Computed values

Formula; Space group; Case; Method; Remark; Result
single P atom on a pristine freestanding 1H-MoS2 monolayer; -; -; RPBE-D3(0) on r²SCAN+rVV10 geometries; "r2SCAN+rVV10 missed the one such barrier measured; the atom probably desorbs more easily than it passes; partly strain, at r2SCAN+rVV10's lattice constant"; barrier to pass through the sheet from where it lands 3.27 eV
single Co adatom on a 1-ML pseudomorphic Cu overlayer on Rh(111); -; -; transition-state theory on r²SCAN+rVV10 with PBEsol's prefactor; "not checked against measurements; the slab's magnetism may be an artefact; the added element's arrangement is assumed; the prefactor is assumed, and may be tenfold off"; "rate per path of exchange with a surface atom (25 °C) 5600 s⁻¹; rate per path of exchange with a surface atom (100 °C) 310000 s⁻¹; rate per path of exchange with a surface atom (250 °C) 3.1e+07 s⁻¹; rate per path of exchange with a surface atom (400 °C) 4e+08 s⁻¹"
gaseous SnCl2(OH); -; name: dichloro(hydroxo)tin; binary-encounter-Bethe (BEB) theory on G0W0 levels//ωB97X-D3(BJ); not checked against measurements; electron energy at the peak of the ionization cross section 70 eV
complex of MoI3 with SiCl3I produced in the gas-phase abstraction reaction between MoI4 and SiCl3; -; total spin 3/2; ωB97M-V//ωB97X-D3(BJ); not checked against measurements; enthalpy at 298 K relative to the separated reactants -135.5 kJ/mol
H-passivated Si(111) surface with one H bonded to each top-layer Si; -; "band of the rock of CH3 bonded to N (mixed with the rock of CH3 bonded to C; the lower in wavenumber of 2 such; 6 modes per cell) at the reacting site after the step Si-H* + Hf(NEtMe)4 → Si-Hf(NEtMe)3* + HNEtMe, in-plane cell area of 1.2 nm²"; rev-vdW-DF2; "not checked against measurements; the product may have lower forms"; infrared intensity (per cell, field normal to the surface) 10 km/mol
Al(CH3)3(ads) → Al(CH3)2(ads) + CH3(ads) on Al-terminated ZrAl3-type ZrAl3(110); -; -; optB88-vdW//rev-vdW-DF2; "the same calculation in rev-vdW-DF2 missed its lab check; it probably has a faster way to split; further bonds break past the saddle; the top lies below the separated reactants or products"; "activation barrier from the adsorbed reactant 0.01 eV; energy of the transition state relative to the gas-phase reactant -1.16 eV"
initially bare W(110), then modified (added O: 4.7 per nm²); -; recoil ejection of WO2 from the surface, kick along the outward normal to the group WO2 as a whole with ligands that it shared with its neighbours, which has 10 W-W and 4 O-W bonds to the surface and whose W lies 1.15 Å below the highest atom, 0.85 nm² cell at 0 K, one trajectory after a recoil of 14.04 eV, the departing fragment being the kicked atoms with any ligands that hung on them, less any that have broken away; r²SCAN molecular dynamics; -; "force pulling the departing fragment back (at 15.47 fs) 7.92 eV/Å; force pulling the departing fragment back (at 34.3 fs) 4.20 eV/Å; force pulling the departing fragment back (at 54.7 fs) 1.39 eV/Å; force pulling the departing fragment back (at 75.7 fs) 3.49 eV/Å; force pulling the departing fragment back (at 99.7 fs) 5.98 eV/Å; force pulling the departing fragment back (at 137.82 fs) -2.03 eV/Å"
reaction MoO2Cl2(g) + 5 SiH2I2(g) → MoSi2(s) + SiCl2(g) + 2 SiO(g) + 5/2 H2(g) + 5 HI(g) + 5 I(g); -; -; r²SCAN+rVV10//rev-vdW-DF2; this method missed its lab check, putting depositions too far uphill; "electronic reaction energy 14.56 eV; reaction free energy with each gas at 1 bar (200 °C) 9.04 eV; reaction free energy with each gas at 1 bar (300 °C) 7.97 eV; reaction free energy with each gas at 1 bar (400 °C) 6.90 eV"
amorphous InGaZnO4 with 6.9 OH per nm²; -; band of the O-H stretch of weakly hydrogen-bonded OH bonded to Ga (one mode per cell) at the reacting site before the step O-H* + O-ZnEt* → (O)2Zn* + C2H6 (earlier: ZnEt2 binds at O-H and loses Et as C2H6), 1.2 nm² cell; rev-vdW-DF2; one small patch, and a learned potential made the glass; mean length of the stretching bonds 0.974 Å
amorphous SiO2 with 4.1 OH per nm²; -; "C atom (in a molecule with no bond to the surface; bonded to 3 H and C; one of 2 alike) of intact adsorbed acetylacetone (enol), coverage 0.69 per nm²"; r²SCAN ΔSCF on r²SCAN+rVV10 geometries; "not checked against measurements; one small patch, and a learned potential made the glass; the surface is metastable, as it has a lower form"; "core-level C 1s binding-energy shift (relative to C bonded to 3 H and C in gaseous Hacac, a mean over 2 such atoms) -0.42 eV; initial-state part of the C 1s shift (relative to C bonded to 3 H and C in gaseous Hacac, a mean over 2 such atoms) 0.34 eV; final-state (screening) part of the C 1s shift (relative to C bonded to 3 H and C in gaseous Hacac, a mean over 2 such atoms) -0.76 eV"
wurtzite AlN; P6_3mc, #186; gold substitutional on aluminum, charge -1, spin 1/2, about C3v symmetry, nucleus: N with 3 Al at 1.86 Å and 1 Au at 2.15 Å, 2.15 Å from the atom with the most spin; hybrid DFT (HSE06); -; "isotropic ¹⁴N hyperfine coupling a 21.3 MHz; axial ¹⁴N hyperfine coupling b (A∥ = a + 2b) 15.3 MHz; quadrupole coupling eQVzz/h of ¹⁴N 3.53 MHz; field-gradient asymmetry η 0.00; net spin on the atom (in its Voronoi cell) 0.299 electrons; net s spin on the atom (in its PAW sphere) 0.011 electrons"
gaseous Ta(CH3C(O)O)F4; -; -; ωB97X-D3(BJ); -; dipole moment 3.97 D
Ag interstitial in a-W50Si20N30; -; largest-void insertion with ionic relaxation, mean of the per-site values; PBEsol on r²SCAN geometries; "the same calculation in r2SCAN missed its lab check; a learned potential made the glass; the glass settled further at some sites; other atoms move most in some hops; some hops don't start from their lowest state; single hops understate the barrier to diffusion"; "barrier of the easiest single hop 1.82 eV; solution energy at the easiest hop's saddle (against bulk Ag) 3.17 eV"
H at an interstitial site in amorphous In-Ga oxide (In:Ga = 1:1 at. ratio); -; sample #8, 180 atoms; HSE06 (relaxed in HSE06) + transition-state theory with r²SCAN prefactors; "a learned potential made the glass; the activation energy is too high, to judge by measurements"; log10 of the defect's diffusivity in cm²/s (charge +1, at 100 °C) -20.8
protonolysis reaction Zr(OH)2Cl2(g) + H2O(g) → Zr(OH)3Cl(g) + HCl(g); -; -; PW6B95-D3(BJ)//ωB97X-D3(BJ); the same calculation in ωB97M-V missed its lab check on transition metals' reaction enthalpies; reaction enthalpy at 298 K 31.6 kJ/mol
Al3Hf; I4/mmm; free-standing 1.17 nm thick (112) film, D022 structure, 5 atomic layers; DFT (r2SCAN); -; "relaxed interlayer spacing (layers 1 and 2 from the top) 2.328 Å; relaxed interlayer spacing (layers 2 and 3 from the top) 2.353 Å; relaxed interlayer spacing (layers 3 and 4 from the top) 2.353 Å"
perovskite BaTiO3 with 1 Ga for Ti and 1 interstitial H in 8 formula units; -; lowest arrangement found, stress-free, space group P1; HSE06 on r²SCAN+rVV10 geometries; not checked against measurements; calculated band gap 3.65 eV
amorphous Ga-Zn-O with Ga:Zn = 2:1; -; "O atom (bonded to 3 Ga; 2.96 Å from the defect) at interstitial H (charge -1; as a hydroxyl; nearest metals Ga at 2.4 Å, Zn at 2.5 Å, Zn at 2.7 Å, Ga at 3.2 Å and Ga at 3.2 Å)"; HSE06 on r²SCAN geometries; "such values missed their lab check; a learned potential made the glass; metals trap two of the electrons"; quadrupole coupling C_Q of ¹⁷O 5.72 MHz
bare monoclinic HfO2(-111); -; reaction Sn(NMe2)4 → Sn(NMe2)3* + NMe2* (dissociative adsorption), 1.31 nm² cell; r²SCAN+rVV10; "this method missed its lab check on barriers; a higher saddle may lie on the way; a lower path may exist; crowded by its periodic images; the saddle covers only a later part of the step"; "activation barrier (from the adsorbed state) 0.59 eV; transition-state energy (relative to the separated reactants) -2.89 eV; overall barrier (largest rise from any state to a later one) 0.59 eV"
HfZrO4; Pc; Ga on Hf's site next to N on O's site, an ordered alloy, in its lowest form at each charge; DD-r²SCAN; not checked against measurements; "lowest principal value of the elastic dipole (positive if it expands the crystal) (charge +2, Fermi level at the valence band top) -3.9 eV; middle principal value of the elastic dipole (positive if it expands the crystal) (charge +2, Fermi level at the valence band top) 4.7 eV; highest principal value of the elastic dipole (positive if it expands the crystal) (charge +2, Fermi level at the valence band top) 9.2 eV"
gaseous Zr(NMe2)2; -; name: bis(dimethylamido)zirconium; binary-encounter-Bethe (BEB) theory on G0W0 levels//ωB97X-D3(BJ); "not checked against measurements; a ground state's spin is unsure; spin-contaminated"; "total electron-impact ionization cross section at 50 eV 23.9 Å²; total electron-impact ionization cross section at 70 eV 24.5 Å²; total electron-impact ionization cross section at 100 eV 23.4 Å²; total electron-impact ionization cross section at 200 eV 18.1 Å²; total electron-impact ionization cross section at 500 eV 10.5 Å²; total electron-impact ionization cross section at 1000 eV 6.30 Å²"
adsorbate-free Ir (111) facet; -; N atom (bonded to H and 2 C, and to Ir of the surface) of intact adsorbed HNEtMe, adsorbed at a surface density of 0.98 × 10¹⁴ per cm²; r²SCAN ΔSCF on r²SCAN+rVV10 geometries; not checked against measurements; "core-level N 1s binding-energy shift (relative to N bonded to H and 2 C in gaseous HNEtMe, after adding the adsorbate-free surface's work function) 0.65 eV; initial-state part of the N 1s shift (relative to N bonded to H and 2 C in gaseous HNEtMe, after adding the adsorbate-free surface's work function) 3.75 eV; final-state (screening) part of the N 1s shift (relative to N bonded to H and 2 C in gaseous HNEtMe, after adding the adsorbate-free surface's work function) -3.10 eV"
F interface diffusion at the Ru(0001) ∥ TiN(111) CSL interface (Ti termination); -; coincidence-site match of 16:13 surface cells, θ = 13.9°, TiN strain 0.3%, 0.3%; RPBE; "the same calculation in r2SCAN missed its lab check; an idealized interface"; "migration barrier of the pair of substitutional F and a vacancy on Ru sites (along [2-1-10]) 2.84 eV; migration barrier of the pair of substitutional F and a vacancy on Ru sites (along [01-10]) 2.84 eV; migration barrier of the interstitial F (along [2-1-10]) 1.81 eV; migration barrier of the interstitial F (along [01-10]) 1.81 eV"
α-Al2O3 (0001) (hydroxylated, bridging OH: 15.3 nm⁻²); -; "C atom (in a molecule with no bond to the surface; bonded to 3 H and C) of intact adsorbed BuNH2, adsorbed at a surface density of 0.73 × 10¹⁴ per cm²"; r²SCAN on r²SCAN+rVV10 geometries; -; "Bader charge of C (ground state) 0.00 e; Bader charge of C (with the core hole, counting its charge) -1.10 e; adsorbate's gain of Bader electrons with the core hole (which overstates the charge transfer) 0.05"